Computed values

compound	space group	functional	DOS near E<sub>F</sub> (about ±0.2 eV) [states/eV per atom]
TaNbSi<sub>3</sub>As	Cm	r²SCAN+SOC	0.522